Within PBE, ZnMg₃Hg₂Cd₂Se₈ (Cm, monoclinic) is found to have a Zn–neighbour distance averaged over the 4 closest atoms of 2.508 Å and a Mg–neighbour distance averaged over the 4 closest atoms of 2.600 Å.
Within r2SCAN, HgZnCdMgTe₄ (Aem2, orthorhombic) is found to have a Zn–neighbour distance averaged over the 4 closest atoms of 2.658 Å.
Zn₅MgO₆ (Cm, monoclinic) was studied in PBE, where its Zn–neighbour distance averaged over the 4 closest atoms equals 2.003 Å.
Cd₂ZnS₃ (Cmc2₁, orthorhombic) was studied in PBE, where its Zn–neighbour distance averaged over the 4 closest atoms equals 2.365 Å.
Within PBEsol, Zn₂Cd₂S₃Te (Pm, monoclinic) is found to have a Zn–neighbour distance averaged over the 4 closest atoms of 2.444 Å.
Within r2SCAN, Zn₂MgCdS₃Se (Cm, monoclinic) is found to have a Zn–neighbour distance averaged over the 4 closest atoms of 2.383 Å and a Mg–neighbour distance averaged over the 4 closest atoms of 2.468 Å.
Zn₂MgHg₂S₂Te₃ (Pm, monoclinic) was studied in PBEsol, where its Zn–neighbour distance averaged over the 4 closest atoms equals 2.595 Å and its Mg–neighbour distance averaged over the 4 closest atoms equals 2.683 Å.
Within PBE, Mg2Zn3CdO6 (Cm) is found to have a Zn–neighbour distance averaged over the 4 closest atoms of 2.021 Å and a Cd–neighbour distance averaged over the 4 closest atoms of 2.191 Å.
Within PBEsol, CdMgZn2Te4 (Pm) is found to have a Zn–neighbour distance averaged over the 4 closest atoms of 2.663 Å and a Mg–neighbour distance averaged over the 4 closest atoms of 2.754 Å.
Cd₄Hg₃ZnTe₈ (C2, monoclinic) was studied in PBEsol, where its Zn–neighbour distance averaged over the 4 closest atoms equals 2.657 Å and its Hg–neighbour distance averaged over the 4 closest atoms equals 2.813 Å.
CdZnSSe (Pm, monoclinic) was studied in PBE, where its Zn–neighbour distance averaged over the 4 closest atoms equals 2.443 Å and its Cd–neighbour distance averaged over the 4 closest atoms equals 2.611 Å.
Within r2SCAN, WCd₂ZnN₄ (Pc, monoclinic) is found to have a Zn–neighbour distance averaged over the 4 closest atoms of 2.032 Å and a Cd–neighbour distance averaged over the 4 closest atoms of 2.272 Å.
Within r2SCAN, Cd₃ZnTeSe₂S (Cm, monoclinic) is found to have a Zn–neighbour distance averaged over the 4 closest atoms of 2.494 Å and a Cd–neighbour distance averaged over the 4 closest atoms of 2.673 Å.
β-Zn2P2O7 (C2/m) was studied in PBE, where its Zn–neighbour distance averaged over the 4 closest atoms equals 2.063 Å.
CdZn₃K₄O₆ (P1, triclinic) was studied in PBEsol, where its Zn–neighbour distance averaged over the 4 closest atoms equals 2.002 Å.
Within PBEsol, Zn₃Mg₅S₆SeTe (Cm, monoclinic) is found to have a Zn–neighbour distance averaged over the 4 closest atoms of 2.387 Å and a Mg–neighbour distance averaged over the 4 closest atoms of 2.504 Å.
Within PBEsol, Rb₂H₄ZnCdO₂I₆ (P1, triclinic) is found to have a Zn–neighbour distance averaged over the 4 closest atoms of 2.610 Å.